Calculated properties

r²SCAN predicts that Sr₃Rh₈O₁₆ (Pmm2, No. 25) has a calculated minimum vertical gap between the valence and conduction bands of 0.26 eV and a calculated band gap with SOC of 0.06 eV.

r²SCAN predicts that WOsIr2 (Pmmn) has a ΔHf of -0.29 eV atom⁻¹.

r2SCAN+rVV10 gives K₅LaBi₄Te₁₀ (C2/m, No. 12) a shear modulus G of 17 GPa and a Young's modulus of 43 GPa.

derived from the study of a defect (r2SCAN, against HSE06's band edges), and from the study of self-trapping (r2SCAN, with the carrier's self-interaction removed) gives BaTi3O7 (P21/m) an energy change on substituting a proton for a hole of -1.62 eV.

r²SCAN gives Sc2Mn3Al9 (Cmcm) a shear modulus G of 60 GPa and a Young's modulus of 149 GPa.

r²SCAN predicts that helium in an interstitial position in calcium scandate (Cmcm, No. 63) has a binding energy of a single interstitial He atom of -1.99 eV, a lattice volume expansion due to a single helium interstitial of 5.1 Å³ and a change in total magnetization of the cell upon insertion of one He atom of 0.00 μB.

r²SCAN predicts that the (221) surface of HfNi4Si2 (P42/mnm) (no spin) has a specific surface energy of 2.19 J m-2.

r²SCAN gives BaBi₂S₄ (C2/c, No. 15) a shear modulus G of 7 GPa and a Young's modulus of 19 GPa.

r²SCAN predicts that the (100) surface of TlPO3 (P21/c) has a specific surface energy of 0.18 J m-2.

SCAN predicts that BaAcSiO₃N (Pnma, No. 62) has a ΔHf of -2.88 eV atom⁻¹.

r²SCAN gives a (0 0 1)-oriented Mo₃NiB₃ surface (Cmcm, No. 63) (non-spin-polarized) a specific surface energy of 3.35 J m-2.

HSE gives ZnAl₂P₂S (P3m1, No. 156) a density of states effective mass of holes calculated with the HSE06 hybrid functional of 1.07 m₀, a valence-band Nv*K* at the HSE06 level of 1.6, a smallest eigenvalue of the HSE06 hole effective mass tensor of 0.57 m₀, a maximum effective mass of holes over all directions with the HSE06 hybrid functional of 3.31 m₀, a minimum vertical separation between the two highest valence bands near the VBM (HSE06) of 0.04 eV and an assured Nv*K* for holes (HSE06) of 1.6.

r²SCAN gives trivanadium tetrasulfide (C2/m, No. 12) a magnetic moment of 0.00 μ_B/atom.

r²SCAN gives a (1 1 0)-oriented ScW₂Mo surface (F-43m, No. 216) a specific surface energy of 2.37 J m-2.

derived from HSE06, and from the study of doping limits (r2SCAN, against HSE06's band edges) gives CuSi₂N₃ (Cmc2₁, No. 36) an energy difference between the n-type and p-type doping limits of 1.58 eV.

r²SCAN gives a (0 0 1)-oriented NbWB surface (Fmmm, No. 69) a specific surface energy of 2.89 J m-2.

r²SCAN predicts that a (0 0 1)-oriented Y₂GaHf₃N₃ surface (C2/m, No. 12) has a specific surface energy of 1.89 J m-2.

r²SCAN predicts that Hf₅Co₂Ni₁₀ (Imm2, No. 44) has a cell volume per atom of 13.8 Å^3/atom.

RPBE gives a (1 0 0)-oriented nickel diphosphide surface (C2/c, No. 15) a COOH adsorption energy using the revised PBE functional of Hammer, Hansen and Nørskov of -0.26 eV, a HCOO adsorption energy using the revised PBE functional of Hammer, Hansen and Nørskov of -0.26 eV and an E_ads(COOH) − E_ads(HCOO) (RPBE) of 0.00 eV.

r²SCAN gives silicon disulfide (C2/c, No. 15) a magnetic moment of 0.00 μ_B/atom.

r²SCAN predicts that a (1 1 1)-oriented pyrite iridium oxide surface has a H₂O adsorption energy (r2SCAN) of -1.59 eV, a NH₃ adsorption energy (r2SCAN) of -2.12 eV and a r2SCAN adsorption energy difference (H₂O minus NH₃) of 0.53 eV.

r2SCAN+rVV10 predicts that a (1 1 0)-oriented CuBSe₂ surface (P-4m2, No. 115) has a specific surface energy of 0.41 J m-2.

r2SCAN+rVV10 predicts that RbGa₃F₈ (P-1, No. 2) has a theoretical density of 3.70 g cm⁻³, a formation energy with respect to competing phases of 109 meV/atom and an atomization energy per atom of 4.15 eV atom⁻¹.

r²SCAN gives Zr₁₆Co₂As₁₇ (R-3m, No. 166) a bulk modulus K of 130 GPa.